{"formula": "the transition state of the gas-phase ligand exchange MoH2Cp2 + SiCl4 → MoHCp2Cl + SiHCl3", "case": "singlet path", "xc": "ωB97X-D3(BJ)", "Mo-H distance (breaking bond) [Å]": 2.22, "Mo-H Mayer bond order (breaking bond)": 0.20, "Si-Cl distance (breaking bond) [Å]": 2.35, "Si-Cl Mayer bond order (breaking bond)": 0.67, "Mo-Cl distance (forming bond) [Å]": 3.05, "Mo-Cl Mayer bond order (forming bond)": 0.33}